Task: estimate the r2SCAN result for TaGa2 (I41/amd).
Answer: V_zz(Ta) 1.94 ×10²¹ V/m², tantalum electric field gradient (EFG) asymmetry parameter 0.89, modulus of the tantalum nuclear quadrupole coupling e²Qq/h 149 MHz and highest-frequency Ta NQR line 29.2 MHz